{"formula": "bimolecular oxidative-addition reaction between Ru(CO)3(g) and SiH2Cl2(g) producing RuH(SiHCl2)(CO)3(g)", "xc": "ωB97X-D3(BJ)", "Hirshfeld charge on the Ru in the first reactant [e]": 0.20, "Si-H distance (reacting bond in the second reactant) [Å]": 1.47, "Si-H Mayer bond order (reacting bond in the second reactant)": 0.94, "Hirshfeld charge on the Si in the second reactant [e]": 0.35}